First-principles data

Calculations on Cu4Ag2PtNi (P4/mmm, tetragonal) (1 + 1 superlattice) with DFT-LDA (remark: doubtful: it includes the strain energy of another functional's geometry) yield an energy of formation of 0.07 eV per atom.
Calculations on a freestanding sheet of indium monoselenide (InSe) (two layers, turned 180°, Se over Se) with PBE+D3(BJ) yield a binding energy of the two layers of 0.189 J/m².
Calculations on NiPdCoFe (Pmmm, orthorhombic) with MACE-MPA-0 (machine-learned potential) yield an energy of formation of -0.01 eV per atom.
With DFT (PBEsol), we obtain for Mn2Fe2CoNi (P4mm) (1 + 1 superlattice) a calculated band gap of 0.00 eV.
Calculations on a sheet of Cd2AsBr (two layers, parallel, Cd over Cd) with PBE+D3(BJ) yield a lattice constant a of 4.462 Å, a mean distance to the nearest neighbour of 2.644 Å, a height between the outermost atoms of 10.71 Å and a spacing of the two layers' centres of 6.858 Å.
Calculations on Mg2PbHgSe4 (P3m1, trigonal) (2 + 2 superlattice) with r2SCAN meta-GGA yield a mean electron mass of 0.17 electron masses.
Calculations on zinc-blende aluminum antimonide with DFT (PBE) yield a density of 4.082 g/cm³, a mean distance to the nearest neighbour of 2.698 Å, a lattice constant a of 6.232 Å and a mean distance from Sb to its 4 nearest neighbours of 2.698 Å. As measured, it has a density of 4.26 g/cm³ (cubic, 298 K) and a = 6.13 Å (single crystal, 300 K).
With r2SCAN meta-GGA, we obtain for Sb (P6/mmm) a density of 7.046 g/cm³, a mean distance to the nearest neighbour of 3.079 Å, a lattice constant a of 3.281 Å, a lattice constant c of 3.079 Å and a mean distance from Sb to its 8 nearest neighbours of 3.230 Å. Experiment gives Sb (trigonal, R-3m) a density of 6.691 g/cm³ (single crystal, 298 K).
With revTPSS, we obtain for a sheet of BP an electron affinity of 4.14 eV.
With HSE06@PBE, we obtain for a sheet of PbCl2 (two layers, parallel, Cl over a deeper Cl) an electron affinity of 4.08 eV.
With PET-OMAD-S (machine-learned potential), we obtain for Sn2SiGe (P2/m) (1 + 1 superlattice) an energy of formation of 0.16 eV per atom.
With BLYP, we obtain for Al2YLaO6 (R-3, rhombohedral) (2 + 2 superlattice) (remark: doubtful) a hole mass (harmonic mean over directions) of 1.764 m_e.
With MACE-MPA-0 (machine-learned potential), we obtain for WNbHf2O8 (P1, triclinic) (2 + 2 superlattice) a volume of 11.7 Å³ per atom.
With DFT (PBEsol), we obtain for ZrHfS2TeSe (Pm, monoclinic) (1 + 1 superlattice) (remark: doubtful: it includes the strain energy of another functional's geometry) an energy of formation of -1.39 eV per atom.
Calculations on Ba2NbTiO6 (P4/mmm) with DFT (PBE) (remark: doubtful: it includes the strain energy of another functional's geometry) yield an energy of formation of -2.96 eV per atom.
Calculations on a freestanding sheet of yttrium monochloride (YCl) (two layers, turned 180°, Cl over Y) with vdW-DF2 yield a work function of 4.98 eV.
With r2SCAN+D3(BJ), we obtain for a sheet of TaS2 (two layers, turned 180°, S over Ta) a calculated band gap of 0.00 eV.
Calculations on a freestanding sheet of Sb2SeTe2 (two layers, turned 180°, Se over a deeper Te) with HSE06@PBE yield a calculated band gap of 0.63 eV.
Calculations on AlGaIn2Sb4 (P-4m2, tetragonal) with DFT (PBEsol) yield an energy of formation of -0.09 eV per atom.
Calculations on Au4Pt (R-3m, rhombohedral) with DFT (PBE) yield a density of states within about 0.4 eV of the Fermi level of 0.363 states/eV per atom.
With PBEsol+D3(BJ), we obtain for a freestanding sheet of gallium selenide (GaSe) (two layers, parallel, Se over a hollow) a calculated band gap of 1.35 eV.
Calculations on yttrium tantalate (YTaO4) (P21, monoclinic) with MACE-MPA-0 (machine-learned potential) yield a bulk modulus of 157 GPa.
Calculations on YAgF4 (R-3m, rhombohedral) with DFT (PBEsol) yield a mean electron mass of 0.58 electron masses.
With rev-vdW-DF2, we obtain for TaSeS (R3m, rhombohedral) (4 + 4 superlattice) a density of states within about 0.4 eV of the Fermi level of 0.531 states/eV per atom.
Calculations on GeSi2 (I41/amd, tetragonal) with vdW-DF yield a bulk modulus of 70 GPa.
Calculations on Ni3Pt3Mn2 (Pmmm, orthorhombic) with r2SCAN meta-GGA (remark: doubtful: it includes the strain energy of another functional's geometry) yield an energy of formation of -0.40 eV per atom.
With PET-OMat-S (machine-learned potential), we obtain for GaAlAsSb (Pm, monoclinic) (1 + 1 superlattice) a volume of 26.9 Å³ per atom.
Calculations on bcc niobium with PW91 yield a density of states within about 0.4 eV of the Fermi level of 1.407 states/eV per atom.
With PBE+D3(BJ), we obtain for a freestanding sheet of GaTlSeTe (two layers, parallel, Te over a hollow) (remark: doubtful) a work function of 4.46 eV.
Calculations on a freestanding sheet of BiSbTe3 (two layers, parallel, Te over a deeper Te) with DFT-LDA (remark: doubtful) yield an electron affinity of 4.72 eV.
With r2SCAN meta-GGA, we obtain for LiBiTiSnO6 (R3) (2 + 2 superlattice) an energy of formation of -2.16 eV per atom.
With PBE+D3(BJ), we obtain for a freestanding sheet of MoSSe (two layers, turned 180°, S over a hollow) (remark: doubtful) an ionization potential of 4.48 eV.